Simulation summary

compound & system & theory & remark & result \\
\hline
β-Si$_{3}$N$_{4}$(0001) (6.0 NH$_{2}$/nm², 6.0 NH/nm²) after adding 5.3 HCl/nm² & one impact of a neutral 25 eV Ar atom, normal incidence, aim point 0.1 Å from the highest-lying Si, line–atom distances 1.22 Å (H, 4.1 Å above top) and 0.33 Å (H, 3.1 Å above top), 0 K slab & r²SCAN molecular dynamics & the total energy wasn't well conserved; an atom too slow to escape was removed all the same; one trajectory, not a mean & kinetic energy of all atoms neither sputtered nor reflected at the end of the run (358 fs) 5.89 eV; final ΔE$_{pot}$ (t = 358 fs) 10.87 eV; E$_{diss}$ (damping into the surrounding solid, end of the 358 fs run) 7.02 eV \\
hydroxylated monoclinic HfO2(-111), with 2.3 terminal OH, 2.3 bridging OH and 2.3 H2O per nm² & one impact of a neutral 50 eV Ar atom, incident along the normal, aimed at a point 0.1 Å from the highest Hf atom, on a line that passes 1.78 Å from O 1.0 Å below the top and 0.10 Å from Hf 2.1 Å below the top, slab at 0 K & r²SCAN molecular dynamics & the pseudopotentials make the closest collision's repulsion too high; the total energy wasn't well conserved; one trajectory, not a mean & kinetic energy of all atoms neither sputtered nor reflected at the end of the run (420 fs) 8.75 eV; final ΔE$_{pot}$ (t = 420 fs) 12.55 eV; E$_{diss}$ (damping into the surrounding solid, end of the 420 fs run) 8.90 eV \\
ML MoS$_{2}$ & one impact of a neutral 50 eV Ar atom, θ$_{i}$ = 75° from the normal, impact parameters b$_{1}$ = 1.18 Å and b$_{2}$ = 0.63 Å (both top-layer S), T$_{s}$ = 0 K & r²SCAN molecular dynamics & one trajectory, not a mean & kinetic energy of all atoms neither sputtered nor reflected at the end of the run (227 fs) 2.35 eV; final ΔE$_{pot}$ (t = 227 fs) 2.31 eV; E$_{diss}$ (damping into the surrounding solid, end of the 227 fs run) 0.53 eV \\
pristine Cu(111) & one impact of a neutral 50 eV Ar atom, normal incidence, aim line 1.39 Å off one topmost Cu and 1.43 Å off a second topmost Cu, 0 K & r²SCAN molecular dynamics & one trajectory, not a mean & kinetic energy of all atoms neither sputtered nor reflected at the end of the run (702 fs) 5.55 eV; final ΔE$_{pot}$ (t = 702 fs) 9.44 eV; E$_{diss}$ (damping into the surrounding solid, end of the 702 fs run) 32.57 eV \\
initially clean buckled-dimer Si(100)-p(2×2) with 13.5 Cl atoms added per nm² & one impact of a neutral 25 eV Ar atom, at normal incidence, lateral offsets 1.76 Å from Cl (2.7 Å down from the top) and 1.50 Å from Si (7.7 Å down from the top), surface at 0 K & r²SCAN molecular dynamics & one trajectory, not a mean & kinetic energy of all atoms neither sputtered nor reflected at the end of the run (732 fs) 4.75 eV; final ΔE$_{pot}$ (t = 732 fs) 5.97 eV; E$_{diss}$ (damping into the surrounding solid, end of the 732 fs run) 13.01 eV \\
pristine Ru(0001) & one impact of a neutral 25 eV H atom, normal incidence, impact parameter 0.77 Å to a topmost Ru and 1.30 Å to a second Ru 2.0 Å below the top, T = 0 K & r²SCAN molecular dynamics & one trajectory, not a mean; leaves out the loss to the electrons, which may be larger & kinetic energy of all atoms neither sputtered nor reflected at the end of the run (77 fs) 0.51 eV; final ΔE$_{pot}$ (t = 77 fs) 0.53 eV; E$_{diss}$ (damping into the surrounding solid, end of the 77 fs run) 0.01 eV \\
bare a-InGaZnO$_{4}$ surface & one impact of a neutral 15 eV Ar atom, perpendicular incidence, impact site 0.1 Å from the centre of the largest hollow among the top atoms, path missing O (1.8 Å below the top) by 1.13 Å and Zn (2.4 Å below the top) by 1.83 Å, slab temperature 0 K & r²SCAN molecular dynamics & the total energy wasn't well conserved; one trajectory, not a mean; a learned potential made the glass & kinetic energy of all atoms neither sputtered nor reflected at the end of the run (342 fs) 4.45 eV; final ΔE$_{pot}$ (t = 342 fs) 6.03 eV; E$_{diss}$ (damping into the surrounding solid, end of the 342 fs run) 2.37 eV \\